DFT results

TaIrRuSe₆ (No. 2); r2SCAN+rVV10; density: 8.09 g/cm3; decomposition energy ΔEd (compound minus competing phases): 80 meV/atom; cohesion energy: 4.92 eV/atom
CsK₄BaMg₈Ga₈(NO)F₄₈·2H₂O (No. 1); DFT-r2SCAN; density: 3.31 g/cm3; cohesion energy: 4.43 eV/atom
AlFe₄GeSi₄ (No. 51), spin-paired calculation; DFT-r2SCAN; density: 6.06 g/cm3; cohesion energy: 4.66 eV/atom; DOS at the Fermi level: 0.243 per eV per atom
ScHf(CN2)2N (P1); r2SCAN+rVV10; density: 4.49 g/cm3; decomposition energy ΔEd (compound minus competing phases): 39 meV/atom; cohesion energy: 6.62 eV/atom
Pd₅Cu₄Rb₆S₁₂ (No. 12); r2SCAN+rVV10; density: 4.35 g/cm3; decomposition energy ΔEd (compound minus competing phases): 48 meV/atom; cohesion energy: 3.74 eV/atom
GaCo₂BiO₅ (No. 29); r2SCAN+U+rVV10; density: 6.22 g/cm3; decomposition energy ΔEd (compound minus competing phases): 89 meV/atom
wurtzite ZnO (P63mc); DFT-r2SCAN; density: 5.72 g/cm3; decomposition energy ΔEd (compound minus competing phases): -971 meV/atom; cohesion energy: 3.79 eV/atom; vs measured: density = 5.6 g/cm³ (pigment), cohesive energy = 3.76 eV per atom (wurtzite)
zinc-blende LiF (F-43m); r2SCAN+rVV10; density: 2.21 g/cm3; decomposition energy ΔEd (compound minus competing phases): 56 meV/atom; cohesion energy: 4.40 eV/atom; vs measured: LiF (Fm-3m): cohesive energy = 4.35 eV per atom (single crystal); LiF (rock-salt, Fm-3m): density = 2.6 g/cm³
CrAgAl2 (P4mm); DFT-r2SCAN; density: 5.74 g/cm3; decomposition energy ΔEd (compound minus competing phases): 52 meV/atom; cohesion energy: 3.50 eV/atom; DOS at the Fermi level: 0.30 per eV per atom
PNO5 (P-1); r2SCAN+rVV10; density: 2.39 g/cm3; decomposition energy ΔEd (compound minus competing phases): 15 meV/atom; cohesion energy: 4.40 eV/atom
NiMg₇O₈ (No. 123); r2SCAN+U; density: 3.99 g/cm3; decomposition energy ΔEd (compound minus competing phases): 1 meV/atom
ZrFeO₄ (No. 7); r2SCAN+U; density: 5.41 g/cm3